Compound  Space group  System  Theory  Remark  Result
LaPdGeP  P4/nmm  -  DFT (r2SCAN)  -  volume per atom 22 A^3/atom
Ga3AlNAs3  Pmm2  -  PET-OMAD-S (machine-learned potential)  -  volume per atom 19 A^3/atom
CdSc2ZrO  P4/mmm  using the MgSc2ZrO cell parameters  MACE-MPA-0 (machine-learned potential)  -  lowest zone-center optical phonon frequency (negative if imaginary) 103.4 cm-1
Hg4SSe3  R3m  -  DFT (PBEsol)  without LO-TO splitting  top zone-centre optical mode 246 cm-1
Al4AsSbBi2  P2/m  under 1.5 GPa pressure  PET-MAD-S 1.6 (machine-learned potential)  -  lowest zone-center optical phonon frequency (negative if imaginary) 21.92 cm-1
Ca3SrO4  Cmmm  -  DFT (r2SCAN)  doubtful  conduction-band effective mass 0.56 m0
SrOF  C2/m  -  SevenNet-0 (machine-learned potential)  -  polycrystalline shear modulus in the Voigt-Reuss-Hill approximation 30.22 GPa; Young's modulus (Voigt–Reuss–Hill average) 78.05 GPa; Hill-averaged Poisson ratio 0.291; vL (polycrystal) 4.942 km s⁻¹; vt (polycrystal) 2.682 km s⁻¹; elastic Debye temperature θD 352.4 K
AlPbP  R3m  -  DFT (PBEsol)  -  formation enthalpy -0.2 eV/atom